- Ru(cyclo[CCHCHCHCHCH])(chd)* → Ru(chd)* + cyclo[CCHCHCHCHCH]* on Ru(0001), chd: 1,3-cyclohexadiene: optB88-vdW//rev-vdW-DF2 (remark: this method puts whole depositions too far uphill) surface reaction energy ΔE, each adsorbate in its own cell 0.27 eV
- surface reaction cyclo[CH2CH2CH2CHCH](ads) → cyclo[CH2CH2CHCHCH](ads) + H(ads) on Mo(111): RPBE//rev-vdW-DF2 (remark: not checked against measurements) surface reaction energy ΔE, each adsorbate in its own cell -0.05 eV